DFT results

reaction Ir(EtCp)(cod)* + O* → Ir(EtCp)* + cyclo[CH(O)CH2CH2CHCHCH2CH2CH]* on Ir(111) precovered with 5.0 O per nm², 1.61 nm² cell, cod: 1,5-cyclooctadiene
functional: harmonic transition-state theory on RPBE//rev-vdW-DF2
remark: DFT didn't follow the whole path; may be too fast, as any rise to the separated fragments isn't counted
200 °C forward rate constant per site at unit coverages, log10(k/s⁻¹): -11.6
300 °C forward rate constant per site at unit coverages, log10(k/s⁻¹): -7.1
400 °C forward rate constant per site at unit coverages, log10(k/s⁻¹): -4.0

the reaction SiH(CH3)3* → Si(CH3)3* + H* on Ru(0001) precovered with 11.8 F per nm², 1.02 nm² cell
functional: harmonic transition-state theory on rev-vdW-DF2
remark: this method missed its lab check on clean surfaces' barriers; the barrier may be too high, as the path starts above the reactants' lowest state; may be too fast, as any rise to the separated fragments isn't counted
log10(k_1/s⁻¹), forward step, T = 200 °C: 1.5
log10(k_1/s⁻¹), forward step, T = 300 °C: 3.5
log10(k_1/s⁻¹), forward step, T = 400 °C: 4.9

SiH3N(CH3)2* → SiH2N(CH3)2* + H* on O-precovered, Si-terminated Mo3Si(110) (16.3 O/nm²), slab area 1.35 × 10⁻¹⁴ cm² per cell
functional: harmonic transition-state theory on rev-vdW-DF2
remark: this method missed its lab check on clean surfaces' barriers; the surface itself rearranges; the layer rearranges into a lower form than its reference; it may split as it lands; counts from the reactant's rearranged layer; the top may be too high, as its layer is in a higher form than the reactant's; the search may have missed a lower arrangement of the layer; may include a further rebuilding of the surface; may be too fast, as any rise to the separated fragments isn't counted
log10(k_1/s⁻¹), forward step, T = 200 °C: -0.1
log10(k_1/s⁻¹), forward step, T = 300 °C: 2.2
log10(k_1/s⁻¹), forward step, T = 400 °C: 3.8

the reaction Al(CH3)Cl2* → AlCl2* + CH3* on Al-terminated D023-ZrAl3(110)
functional: harmonic transition-state theory on RPBE//rev-vdW-DF2
log10(k_1/s⁻¹), forward step, T = 200 °C: 8.6
log10(k_1/s⁻¹), forward step, T = 300 °C: 9.3
log10(k_1/s⁻¹), forward step, T = 400 °C: 9.7
lg(k_rev/s⁻¹) at 300 °C, site-normalised, unit coverages: 10.6
log10 of the reaction probability per gas-surface collision at 300 °C: 0.0

the reaction AlH(N(CH3)2)2* → AlH(N(CH3)2)* + N(CH3)2* on Al/Ru-terminated RuAl(110)
functional: harmonic transition-state theory on rev-vdW-DF2
remark: this method missed its lab check on barriers
log10(k_1/s⁻¹), forward step, T = 200 °C: 7.2
log10(k_1/s⁻¹), forward step, T = 300 °C: 8.5
log10(k_1/s⁻¹), forward step, T = 400 °C: 9.3
lg(k_rev/s⁻¹) at 300 °C, site-normalised, unit coverages: 10.0
log10 of the reaction probability per gas-surface collision at 300 °C: 0.0

CNH(ads) → NH(ads) + C(ads) on Pt(111)
functional: harmonic transition-state theory on RPBE//rev-vdW-DF2
remark: the saddle has no imaginary mode on a rigid slab; a much lower path may exist
log10(k_1/s⁻¹), forward step, T = 200 °C: -14.2
log10(k_1/s⁻¹), forward step, T = 300 °C: -9.7
log10(k_1/s⁻¹), forward step, T = 400 °C: -6.6
lg(k_rev/s⁻¹) at 300 °C, site-normalised, unit coverages: -4.0

the reaction HCOOH* → HCO* + OH* on Mo(110) precovered with 7.1 CO per nm², 1.12 nm² cell
functional: harmonic transition-state theory on optB88-vdW//rev-vdW-DF2
remark: the same calculation in rev-vdW-DF2 missed its lab check on clean surfaces' barriers
log10(k_1/s⁻¹), forward step, T = 200 °C: 10.5
log10(k_1/s⁻¹), forward step, T = 300 °C: 11.0
log10(k_1/s⁻¹), forward step, T = 400 °C: 11.4

reaction Hf(N(CH3)2)CpN* → Hf(N(CH3)2)(Cp)* + N* on Hf/N-terminated HfN(100)
functional: harmonic transition-state theory on RPBE//rev-vdW-DF2
log10(k_1/s⁻¹), forward step, T = 200 °C: -15.2
log10(k_1/s⁻¹), forward step, T = 300 °C: -10.3
log10(k_1/s⁻¹), forward step, T = 400 °C: -6.8
lg(k_rev/s⁻¹) at 300 °C, site-normalised, unit coverages: 8.9

reaction Ni(CH3C(CH2)CH3)Cl* → NiCl* + CH3C(CH2)CH3* on Al-terminated NiAl(100)
functional: harmonic transition-state theory on rev-vdW-DF2
remark: this method missed its lab check on barriers; a bond is so stretched that an adsorbate may be little more than its pieces; the barrier may be too low, as DFT didn't follow the whole path
log10(k_1/s⁻¹), forward step, T = 200 °C: 6.8
log10(k_1/s⁻¹), forward step, T = 300 °C: 7.9
log10(k_1/s⁻¹), forward step, T = 400 °C: 8.7

the reaction Al(C2H5)3* → Al(C2H5)2* + C2H5* on Al-terminated θ-CuAl2(001) precovered with 2.2 hfac per nm², 1.83 nm² cell, hfac: hexafluoroacetylacetonate
functional: harmonic transition-state theory on rev-vdW-DF2
remark: this method missed its lab check on clean surfaces' barriers; the layer rearranges into a lower form than its reference; the barrier may be too high, as the path starts above the reactants' lowest state; the surface itself rearranges; counts from the reactant's rearranged layer; the top may be too high, as its layer is in a higher form than the reactant's; the search may have missed a lower arrangement of the layer; only an estimate, as no saddle converged; may be too fast, as any rise to the separated fragments isn't counted
log10(k_1/s⁻¹), forward step, T = 200 °C: 6.1
log10(k_1/s⁻¹), forward step, T = 300 °C: 6.9
log10(k_1/s⁻¹), forward step, T = 400 °C: 7.5

the reaction SiH2Cl2* → SiHCl2* + H* on Ni/Si-terminated NiSi(111) precovered with 2.6 PF3 per nm², 1.16 nm² cell
functional: harmonic transition-state theory on optB88-vdW//rev-vdW-DF2
remark: the same calculation in rev-vdW-DF2 missed its lab check on clean surfaces' barriers; the barrier may be too high, as the path starts above the reactants' lowest state; the layer rearranges into a higher form than its reference, and a lower one may exist
log10(k_1/s⁻¹), forward step, T = 200 °C: 4.2
log10(k_1/s⁻¹), forward step, T = 300 °C: 5.6
log10(k_1/s⁻¹), forward step, T = 400 °C: 6.6
lg(k_rev/s⁻¹) at 300 °C, site-normalised, unit coverages: -4.7
log10 γ (reaction probability per gas-phase collision with the surface, no blocking by the layer, 300 °C): -6.6

decomposition of WO2Cl2* to WOCl2* + O* over silicon-terminated tetragonal WSi2(112) with preadsorbed chlorine (8.0 atoms/nm²), slab area 1.24 × 10⁻¹⁴ cm² per cell
functional: harmonic transition-state theory on r2SCAN+rVV10//rev-vdW-DF2
remark: the same calculation in rev-vdW-DF2 missed its lab check on clean surfaces' barriers; the surface itself rearranges; the layer rearranges into a higher form than its reference, and a lower one may exist; an adsorbed state may be short-lived; the layer has a lower arrangement that the search missed; may include a further rebuilding of the surface; may be too fast, as any rise to the separated fragments isn't counted
log10(k_1/s⁻¹), forward step, T = 200 °C: 4.2
log10(k_1/s⁻¹), forward step, T = 300 °C: 5.7
log10(k_1/s⁻¹), forward step, T = 400 °C: 6.8

the reaction CH3C(CH2)CH2* → tmm* + H* on Al/Cu-terminated η2-CuAl(001) (axes b < c < a), tmm: trimethylenemethane
functional: harmonic transition-state theory on r2SCAN+rVV10//rev-vdW-DF2
remark: the same calculation in rev-vdW-DF2 missed its lab check on barriers; the barrier may be too low, as DFT didn't follow the whole path
log10(k_1/s⁻¹), forward step, T = 200 °C: 3.8
log10(k_1/s⁻¹), forward step, T = 300 °C: 5.3
log10(k_1/s⁻¹), forward step, T = 400 °C: 6.3
lg(k_rev/s⁻¹) at 300 °C, site-normalised, unit coverages: 3.3

reaction HfCp2Cl2* + SiCl3* → HfCp2Cl* + SiCl4* on Si-terminated HfSi(210) (axes b < c < a)
functional: harmonic transition-state theory on RPBE//rev-vdW-DF2
remark: only an estimate, as no saddle converged; further bonds break past the saddle
200 °C forward rate constant per site at unit coverages, log10(k/s⁻¹): -9.9
300 °C forward rate constant per site at unit coverages, log10(k/s⁻¹): -5.8
400 °C forward rate constant per site at unit coverages, log10(k/s⁻¹): -2.9

the reaction H2O* + Cl* → HCl* + OH* on Rh(211) precovered with 5.6 Cl per nm², 1.07 nm² cell
functional: harmonic transition-state theory on optB88-vdW//rev-vdW-DF2
remark: the same calculation in rev-vdW-DF2 missed its lab check on clean surfaces' barriers
200 °C forward rate constant per site at unit coverages, log10(k/s⁻¹): -1.8
300 °C forward rate constant per site at unit coverages, log10(k/s⁻¹): 0.7
400 °C forward rate constant per site at unit coverages, log10(k/s⁻¹): 2.5
lg(k_rev/s⁻¹) at 300 °C, site-normalised, unit coverages: 8.0

elementary step AlCl2* + NiCl2* → AlCl3* + NiCl* on Al-terminated Ni2Al3(10-11)
functional: harmonic transition-state theory on optB88-vdW//rev-vdW-DF2
remark: the same calculation in rev-vdW-DF2 missed its lab check on barriers; the path may rise further; only an estimate, as no saddle converged
200 °C forward rate constant per site at unit coverages, log10(k/s⁻¹): 6.8
300 °C forward rate constant per site at unit coverages, log10(k/s⁻¹): 7.8
400 °C forward rate constant per site at unit coverages, log10(k/s⁻¹): 8.4
lg(k_rev/s⁻¹) at 300 °C, site-normalised, unit coverages: 5.1

H transfer from adsorbed SiHCH3 to the Si/Ti-terminated C54-TiSi2(131) surface (unit cell with a < b < c) to give SiCH3* and H*
functional: harmonic transition-state theory on rev-vdW-DF2
remark: this method missed its lab check on barriers
log10(k_1/s⁻¹), forward step, T = 200 °C: 10.4
log10(k_1/s⁻¹), forward step, T = 300 °C: 10.9
log10(k_1/s⁻¹), forward step, T = 400 °C: 11.3
lg(k_rev/s⁻¹) at 300 °C, site-normalised, unit coverages: 11.1

the reaction CH3NC(CH3)NCH* → CH3CNCH* + CH3N* on Co/Si-terminated CoSi2(110)
functional: harmonic transition-state theory on rev-vdW-DF2
remark: this method missed its lab check on barriers
log10(k_1/s⁻¹), forward step, T = 200 °C: 4.4
log10(k_1/s⁻¹), forward step, T = 300 °C: 5.9
log10(k_1/s⁻¹), forward step, T = 400 °C: 6.9
lg(k_rev/s⁻¹) at 300 °C, site-normalised, unit coverages: 2.4

the reaction AlI3* → AlI2* + I* on Al-terminated Al3Ta(110) precovered with 3.6 N(CH3)2 per nm², 1.4 nm² cell
functional: harmonic transition-state theory on r2SCAN+rVV10//rev-vdW-DF2
remark: the same calculation in rev-vdW-DF2 missed its lab check on clean surfaces' barriers; the layer rearranges into a higher form than its reference, and a lower one may exist; it may split as it lands; no saddle, and the path may rise further; may be too fast, as any rise to the separated fragments isn't counted
log10(k_1/s⁻¹), forward step, T = 200 °C: 2.1
log10(k_1/s⁻¹), forward step, T = 300 °C: 3.9
log10(k_1/s⁻¹), forward step, T = 400 °C: 5.1

the reaction Al(CH3)2Cl* → Al(CH3)2* + Cl* on Al/Sc-terminated Al3Sc(111) precovered with 3.0 (Cp) per nm², 2.03 nm² cell
functional: harmonic transition-state theory on r2SCAN+rVV10//rev-vdW-DF2
remark: the same calculation in rev-vdW-DF2 missed its lab check on clean surfaces' barriers; the surface itself rearranges; the saddle has no imaginary mode on a rigid slab; may include a further rebuilding of the surface; may be too fast, as any rise to the separated fragments isn't counted
log10(k_1/s⁻¹), forward step, T = 200 °C: 9.1
log10(k_1/s⁻¹), forward step, T = 300 °C: 9.7
log10(k_1/s⁻¹), forward step, T = 400 °C: 10.1

the reaction IrCl(CO)3* + Si* → Ir(CO)3* + SiCl* on Si-terminated IrSi(011) (axes b < a < c) precovered with 7.6 Si per nm², 1.57 nm² cell
functional: harmonic transition-state theory on r2SCAN+rVV10//rev-vdW-DF2
remark: the same calculation in rev-vdW-DF2 missed its lab check on clean surfaces' barriers; an adsorbed state may be short-lived; it may split as it lands; the path may rise further; only an estimate, as no saddle converged; may be too fast, as any rise to the separated fragments isn't counted
200 °C forward rate constant per site at unit coverages, log10(k/s⁻¹): 2.1
300 °C forward rate constant per site at unit coverages, log10(k/s⁻¹): 4.0
400 °C forward rate constant per site at unit coverages, log10(k/s⁻¹): 5.3

elementary step SiH2OH* + * → SiH2* + OH* on Si-terminated Mo5Si3(110)
functional: harmonic transition-state theory on optB88-vdW//rev-vdW-DF2
remark: the same calculation in rev-vdW-DF2 missed its lab check on barriers
log10(k_1/s⁻¹), forward step, T = 200 °C: 4.0
log10(k_1/s⁻¹), forward step, T = 300 °C: 5.5
log10(k_1/s⁻¹), forward step, T = 400 °C: 6.6
lg(k_rev/s⁻¹) at 300 °C, site-normalised, unit coverages: 8.4

dissociation of adsorbed Si3H8 into SiH3SiH2SiH2* and H* on Ni-terminated δ-Ni2Si(100) (lattice parameters b < a < c) bearing 5.7 Cl atoms per nm², slab area 1.05 × 10⁻¹⁴ cm² per cell
functional: harmonic transition-state theory on rev-vdW-DF2
remark: this method missed its lab check on clean surfaces' barriers; an adsorbed state may be short-lived; it may split as it lands
log10(k_1/s⁻¹), forward step, T = 200 °C: 10.3
log10(k_1/s⁻¹), forward step, T = 300 °C: 10.4
log10(k_1/s⁻¹), forward step, T = 400 °C: 10.5

the reaction Al(C2H5)3* → Al(C2H5)2* + C2H5* on Al/Co-terminated CoAl(110) precovered with 4.4 C2H5 per nm², 0.91 nm² cell
functional: harmonic transition-state theory on r2SCAN+rVV10//rev-vdW-DF2
remark: the same calculation in rev-vdW-DF2 missed its lab check on clean surfaces' barriers; an adsorbed state may be short-lived; it may split as it lands; the layer rearranges into a higher form than its reference, and a lower one may exist; getting through the layer probably has a higher barrier; the slab's lower magnetic state isn't used; may be too fast, as any rise to the separated fragments isn't counted
log10(k_1/s⁻¹), forward step, T = 200 °C: 5.0
log10(k_1/s⁻¹), forward step, T = 300 °C: 5.8
log10(k_1/s⁻¹), forward step, T = 400 °C: 6.5

dissociation of adsorbed SiHCl3 into SiCl3* and H* on Si-terminated TaSi2(10-12) bearing 7.9 CH3 per nm², slab area 1.53 × 10⁻¹⁴ cm² per cell
functional: harmonic transition-state theory on RPBE//rev-vdW-DF2
remark: the surface itself rearranges; the layer has a lower arrangement that the search missed; the barrier may be too low, as DFT didn't follow the whole path; may be too fast, as any rise to the separated fragments isn't counted; the reactant is unbound in this method, so this means little
log10(k_1/s⁻¹), forward step, T = 200 °C: -3.7
log10(k_1/s⁻¹), forward step, T = 300 °C: -0.8
log10(k_1/s⁻¹), forward step, T = 400 °C: 1.3

Cl loss from adsorbed SiH3Cl to give SiH3* and Cl* on the Co/Si termination of CoSi(100) in the presence of preadsorbed Si (13.7 atoms nm⁻²), slab area 1.17 × 10⁻¹⁴ cm² per cell
functional: harmonic transition-state theory on r2SCAN+rVV10//rev-vdW-DF2
remark: the same calculation in rev-vdW-DF2 missed its lab check on clean surfaces' barriers; the slab's lower magnetic state isn't used
log10(k_1/s⁻¹), forward step, T = 200 °C: 3.7
log10(k_1/s⁻¹), forward step, T = 300 °C: 5.1
log10(k_1/s⁻¹), forward step, T = 400 °C: 6.0
lg(k_rev/s⁻¹) at 300 °C, site-normalised, unit coverages: -4.5
log10 of the reaction probability per gas-surface collision at 300 °C: -7.1